| formula | space group | system | method | result |
|---|---|---|---|---|
| monoclinic Ru5Rh2Al7 | No. 10 | Fe atom occupying a Rh lattice site (Fe_Rh), site fraction 1/4 | r²SCAN | density of states within about 0.4 eV of the Fermi level 0.491 states/eV per atom; spin polarisation near the Fermi level -5.35 %; net spin moment of the cell 3.618 μB; largest spin moment on one atom 3.030 μB |
| CrB-type ScSi | - | - | BLYP | density of states within about 0.4 eV of the Fermi level 0.569 states/eV per atom |